* ordered W0.5Mo0.5SSe (space group P-6m2), (0001) in-plane biaxial strain of -4.5%, no out-of-plane cell relaxation: PBE+D3(BJ) average nearest-neighbor distance ⟨dNN⟩ 2.441 Å, shortest bond length from S to its first coordination sphere 2.390 Å, maximum first-shell bond length around sulfur 2.390 Å